First-principles data

the gas-phase dissociative ionization e⁻ + Cr(CO)4(NMe3) → Cr(CO)4⁺ + NMe3 + 2 e⁻
functional: PBE0-D3(BJ)//ωB97X-D3(BJ)
remark: not checked against measurements; a ground state's spin is unsure
thermochemical reaction threshold ΔE(0 K): 8.39 eV

gaseous NHEt, name: ethylaminyl radical
functional: binary-encounter-Bethe (BEB) theory on G0W0 levels//ωB97X-D3(BJ)
remark: this method missed its lab check
peak electron-impact total ionization cross section (TICS): 8.23 Å²

amorphous In-Zn-O with In:Zn = 1:5, Zn atom (bonded to 4 O at 1.94 to 2.04 Å), defect-free, melt-quenched sample 6
functional: HSE06 on r²SCAN geometries
remark: such values missed their lab check; a learned potential made the glass
⁶⁷Zn quadrupolar coupling constant C_Q: 12.8 MHz

hexagonal Ru (#194), random substitution of ruthenium by zinc, 3.1 defects per 100 lattice sites
functional: PBEsol
d_min(Zn–Zn): 2.63 Å
smallest separation between any zinc atom and its nearest ruthenium neighbour: 2.63 Å
d_min(Ru–Ru): 2.57 Å

cubic ordered Mg₀.₂₅Zn₀.₇₅Se (#215), Pt dopant on a Zn site (Pt_Zn), alloy with ordered site occupancies
functional: HSE06
most positive stable charge state: 1 e

bixbyite In₂O₃ (#206), Ga-vacancy pair (Ga_In–V_In), In sites: CN = 6 to O, d_avg = 2.19 Å, and CN = 6 to O, d_avg = 2.19 Å, M = 1 μB (q = -2), 0 μB (q = -3), metastable at q = -3
functional: DD-r²SCAN
remark: one charge is never the lowest (negative U); the host also self-traps holes; such barriers missed their lab check, and real ones can be far lower
ΔEb for h⁺ capture (Marcus), initial charge state -3: 0.36 eV

the reaction SiH3SiH2* → SiH3* + SiH2* on Si-terminated IrSi(011) (axes b < a < c) precovered with 10.2 F per nm², 1.57 nm² cell
functional: optB88-vdW//rev-vdW-DF2
remark: the same calculation in rev-vdW-DF2 missed its lab check on clean surfaces' barriers; the surface itself rearranges; the layer rearranges into a lower form than its reference; an adsorbed state may be short-lived; the layer has a lower arrangement that the search missed; counts from the reactant's rearranged layer; the top may be too high, as its layer is in a higher form than the reactant's; the search may have missed a lower arrangement of the layer; may include a further rebuilding of the surface; the barrier may be far too high, as the top wasn't joined to the reactant; no saddle, as the path falls straight to the products
barrier along the proposed path, relative to the adsorbed reactant: 1.55 eV

SiF2 adsorbed on Mo/Si-terminated tetragonal MoSi2(110)
functional: optB88-vdW//rev-vdW-DF2
remark: the same calculation in rev-vdW-DF2 missed its lab check
E_ads (negative if bound): -2.08 eV
E_f [HF(g)/SiH₄(g)/H₂(g) reference]: -3.27 eV

hydroxylated alpha-phase Al₂O₃ (0001) with 15.3 × 10¹⁴ bridging OH groups per cm², O atom (in a molecule with no bond to the surface; bonded to H and P; donating an H bond to O; one of 2 alike) of intact adsorbed BuPO3H2, surface concentration Γ = 0.73 nm⁻²
functional: r²SCAN on r²SCAN+rVV10 geometries
Bader atomic charge q(O) in the electronic ground state: -1.50 e
Bader charge on core-ionised O, counting the hole's positive charge: -0.86 e
Bader electrons gained by the adsorbate upon core-hole creation (overestimates the charge transfer): 0.13
spread of initial-state O 1s binding-energy shifts over like sites (maximum minus minimum): 0.06 eV

Pca2_1 ZrO₂ (001) slab in vacuum (6 cation layers), polar axis along c, 1×2 supercell (53 Å²) with 2 OH⁻ adsorbed on the positive surface and 2 H⁺ on the negative surface, 2 Sc substituting for Zr and 1 oxygen vacancy, dopants in the outermost cation layer of the negative polar surface
functional: r²SCAN on r²SCAN+rVV10 geometries
remark: not checked against measurements; sensitive to the arrangement of H
doping-induced change in the vacuum level difference (positive polar surface minus negative polar surface): 0.05 eV

InGaZnO₄, O PKA, Ga/Zn-ordered layered cell with b shortest and c longest, coordinated by 2 Ga and 2 Zn, 182-atom cell, 0 K, kick direction [0.54 1 0.46], 52° off the closest bond direction, missing the In atom 4.6 Å downrange by 1.1 Å
functional: r²SCAN molecular dynamics
remark: not checked against measurements
stored energy E_stored of the relaxed displacement damage from a primary knock-on atom of 14.3 eV: 5.73 eV

amorphous Hf2Si2O5N2, one H2O molecule
functional: transition-state theory on r²SCAN on r²SCAN+rVV10 geometries
remark: not checked against measurements; a learned potential made the glass; for the intact gas, which may also react with the glass; may be too low, as a cell with no path isn't counted; uncertain by an order of magnitude or more; a real film may be far more permeable; in some cells the gas reacts beyond the saddle, or a lower path may be missing
log10 of the permeability coefficient in mol/(m·s·Pa) at infinite dilution and 200 °C, median over 4 simulation cells: -39.1
log10 of the permeability coefficient in mol/(m·s·Pa) at infinite dilution and 400 °C, median over 4 simulation cells: -32.4
log10 of the permeability coefficient in mol/(m·s·Pa) at infinite dilution and 900 °C, median over 4 simulation cells: -25.4

A-type La₂O₃, Hf-vacancy pair (Hf_La–V_La), charge -1, spin 1/2, about C1 symmetry, nucleus: La with 8 O at 2.38 to 2.89 Å, 2.79 Å from the atom with the most spin
functional: r²SCAN on HSE06 geometries
remark: this charge is never the stable one; not fully relaxed; the isotropic part lacks core polarization
¹³⁹La isotropic hyperfine coupling constant: -19.2 MHz
b(¹³⁹La) (A∥ = a_iso + 2b): -1.29 MHz

Al₂O₃/In₀.₅Ga₀.₅As(001) with the substrate ending in a cation plane, Ga dangling bond (backed by two As and one O) with added F (charge 0; 0.1 Å into the In0.5Ga0.5As from the interface; nearest its centre are F at 0.9 Å, Ga at 0.9 Å and O at 2.4 Å) in a stack
functional: PBEsol on HSE06 geometries
remark: atoms' shifts narrowly missed their lab check; one small model of the interface; the alloy is an ordered stand-in
change in initial-state Al 2p binding energy caused by the defect at one atom 4.1 Å from its centre: -0.08 eV
change in initial-state In 3d binding energy caused by the defect at one atom 4.3 Å from its centre: 0.05 eV
change in initial-state O 1s binding energy caused by the defect at one atom 4.5 Å from its centre: -0.05 eV
change in initial-state Ga 2p binding energy caused by the defect at one atom 4.7 Å from its centre: 0.03 eV
change in initial-state Al 2p binding energy caused by the defect at one atom 4.7 Å from its centre: -0.03 eV
change in initial-state O 1s binding energy caused by the defect at one atom 4.9 Å from its centre: 0.00 eV

RuO₂(110) surface, no adsorbates or surface termination groups, reaction WF6 → WF5* + F* (dissociative adsorption), periodic surface cell, 1.18 nm²
functional: rev-vdW-DF2//r²SCAN+rVV10
remark: r2SCAN+rVV10 missed its lab check on barriers; its electronic state is in doubt; r2SCAN+rVV10's magnetism here may be an artefact
Ea from the adsorbed state: 0.04 eV
transition state energy with respect to the isolated reactants: -1.04 eV
barrier for the reverse reaction: 0.50 eV
overall energy barrier (largest rise from any state to a later one): 0.04 eV

rutile GeO2 (P42/mnm), Ni on Ge's site, net spin 1 μB at charge -1 and 2 μB at charge -2
functional: r²SCAN + one-dimensional multiphonon theory with HSE06 coupling
remark: other routes probably dominate; depends on where the coupling is taken; such values missed their lab check badly, and real capture can be far faster
direct multiphonon electron capture cross-section at 300 K, charge state -1: 1.4e-23 cm²

Zn₂SiO₄ glass, reaction Si-O + NH3 → Si-NH2 + H-O of one molecule with one Si-O bond, for cleavage of an individual 1.63 Å Si–O bond chosen for a low-lying transition state, target Si bearing 4 O, departing O shared by 1 Si and 2 Zn at 112° and 141° to that bond
functional: r²SCAN+rVV10
remark: barely checked against measurements; a learned potential made the glass; other bonds change too; probably about 0.2 eV too low, to judge by coupled cluster on molecules; the search is unsure in glasses with a metal; includes the molecule's move from another atom, where it may react more easily; the attacked bond doesn't fully break
ETS − E(lowest state of the molecule beside the bond): 1.46 eV

Ga₂O₃ in the amorphous phase, O atom (bonded to 4 Ga; 2.72 Å from the defect) at interstitial H (charge -1; as H on metal; nearest metals Ga at 1.6 Å, Ga at 2.0 Å, Ga at 2.7 Å, Ga at 2.9 Å and Ga at 2.9 Å)
functional: LAK on r²SCAN geometries
remark: such values missed their lab check; a learned potential made the glass; usually not the lowest form at this charge
nuclear quadrupole coupling constant C_Q of ¹⁷O: 2.74 MHz

formation of SiH₂Cl* and H* from adsorbed SiH₃Cl on (010)-oriented ScSi with Sc/Si surface termination (Miller indices for c < a < b)
functional: harmonic transition-state theory on rev-vdW-DF2
remark: this method missed its lab check on barriers; a lower path, on which other bonds change too, may exist; it probably has a faster way to split; only an estimate, as no saddle converged
log10 of the forward rate constant in s⁻¹ at 200 °C: 8.9
log10 of the forward rate constant in s⁻¹ at 300 °C: 9.6
log10 of the forward rate constant in s⁻¹ at 400 °C: 10.1
base-10 logarithm of the per-site reverse rate constant in s⁻¹ at 300 °C and unit coverages: 4.0
log10 of the reactive sticking coefficient at 300 °C: 0.0

Si dangling bond (backed by three Si) with added S near the interface of SiO2 on Si0.75Ge0.25(001) strained to Si, at a depth of 0.8 Å in the Si₀.₇₅Ge₀.₂₅ from interface 2
functional: HISS
remark: one site in one model; a lower structure may be missing; the passivant also bonds to other atoms; the defect moves or rebonds away from this site; a nearby site is lower; the same calculation in HSE06 missed its lab check
thermodynamic charge-state transition energy (+1/0) from the valence band top of Si₀.₇₅Ge₀.₂₅: 0.38 eV

GeSe₂ glass, reaction Ge-Se + H2S → Ge-SH + H-Se of one molecule with one Ge-Se bond, for one 2.44 Å Ge–Se bond chosen for its low-energy transition state, attacked Ge coordinated by 2 Se, leaving Se by 2 Ge, Ge–Se–Ge angle 94°
functional: transition-state theory on r²SCAN+rVV10
remark: not checked against measurements; a learned potential made the glass; may be several orders of magnitude too high; the attacked bond doesn't fully break; no tunnelling or back reaction
log10 of the rate constant in s⁻¹ from the pre-reaction complex at 25 °C: 5.2
lg r at 25 °C (reaction frequency r per bond in s⁻¹, gas uptake equilibrated at 1 bar): -1.6

aqueous conversion of [Pb(C4H3O6)(H2O)]⁻ (distorted seesaw, singlet, ligand bound by 1 alcohol O, 1 alcohol OH and 1 carboxyl O, protonated at coordinated alcohol O) to [Pb(C4H4O6)(OH)]⁻ (trigonal pyramidal, singlet, ligand bound by 2 carboxyl O, protonated at alcohol O ×2), balanced by liquid water; ligand, in any protonation state: L-tartrate
functional: ωB97M-V/SMD//B3LYP-D4 with no outer waters
remark: not checked against measurements
ΔG⦵ at 25 °C: 14.1 kJ/mol

hexagonal NbB₂ (#191), Ir interstitial defect (Irᵢ)
functional: RPBE on r²SCAN geometries
remark: not checked against measurements; it pushes an atom of B off its site
Ir defect formation energy (reference: elemental bulk Ir): 6.20 eV

initially clean GaN(101̄0) after adsorption of 4.1 Cl atoms per nm², reaction 1/2 Cl2(g) → Cl(surface), 0.99 nm^2 surface supercell
functional: rev-vdW-DF2//r²SCAN+rVV10
remark: not checked against measurements
integral reaction energy at this coverage, averaged from zero coverage: -1.45 eV
average ΔE of reaction over the coverage range from 2.0 per nm² to the present coverage: -1.53 eV

[Bi(C₂HO₄)(H₂O)₆]2+ in water, dodecahedral, singlet, ligand bound by 2 carboxyl O, protonated at carboxyl O; ligand, in any protonation state: oxalate
functional: ωB97M-V/SMD//B3LYP-D4 with no outer waters
IAO charge on Bi: 1.85 e
oxalate ligand IAO charge: -0.66 e
average IAO charge per water ligand: 0.14 e
max q_IAO(H): 0.444 e

Si, B-Ni pair (B_Si–Niᵢ), charge 0, spin 1/2, about Cs symmetry, nucleus: B with 4 Si at 2.07 to 2.17 Å and 1 Ni at 2.10 Å, part of the defect, 2.1 Å from the atom with the most spin
functional: r²SCAN on HSE06 geometries
remark: another electronic state than HSE06's
integrated spin magnetization in the atom's Voronoi volume: 0.009 electrons

trigonal Cu₂Al₃ (#164), random substitution of copper by aluminum, 15% of Cu sites, equivalent to 6.0 per 100 total lattice sites
functional: PBEsol
remark: a cell changed shape, which a film might not allow; it may no longer have this structure
density ρ: 4.29 g/cm^3
(V − V_perfect)/V_perfect at equal number of lattice sites (uncertainty ≥ 0.5 pp): 4.9 %

reaction Rh(EtCp)(cod)* → Rh(EtCp)* + cod* on Rh(211) precovered with 1.1 (EtCp) per nm², 1.78 nm² cell, cod: 1,5-cyclooctadiene
functional: harmonic transition-state theory on RPBE//rev-vdW-DF2
remark: DFT didn't follow the whole path; may be too fast, as any rise to the separated fragments isn't counted
base-10 logarithm of the reaction probability per incident gas molecule at 300 °C, if not blocked by the layer: -19.0

2×1-reconstructed clean Si(001) surface at +3.0% biaxial in-plane strain, neutral S atom on Si's site, periodic surface cell, 2.51 nm²
functional: rev-vdW-DF2//r²SCAN+rVV10
remark: r2SCAN+rVV10 missed its lab check; a bare dimer is flat rather than buckled in some state; on this stretched face a flat dimer may be lower; the dopant has lost some of that site's bonds; the reference's carrier lies at the surface, so it depends on that one's depth
E_seg, 9th → 1st (outermost) layer (negative if favorable): -2.64 eV
E(layer 3, under a dimer row) − E(layer 9): -1.15 eV

cubic Mo₃Al (#223), vacancy-assisted Na migration, Mo-site substitutional–vacancy pair, vacancy also on the Mo site
functional: r²SCAN
remark: not checked against measurements; an upper bound; activation energies built on it missed their lab check
migration energy along [010]: 4.00 eV
upper bound on the migration barrier for three-dimensional diffusion: 4.56 eV
energy of the highest solute–vacancy exchange transition state above the lowest-energy solute–vacancy pair: 2.10 eV

gas-phase dissociation SbMe2(NEtMe) → SbMe(NEtMe) + CH3
functional: PBE0-D3(BJ)//ωB97X-D3(BJ)
remark: not checked against measurements
bond strength (BDE, 0 K): 2.38 eV

tetragonal (P42/nmc) Hf0.5Zr0.5O2 with Eu on 6.25% of the cation sites and compensating vacancies on 1.56% of the O sites, stress-free, one quasi-random Hf15Zr15Eu2O63 cell
functional: LDA
remark: not checked against measurements; 4f levels left out
calculated energy gap (counting any defect levels): 4.1 eV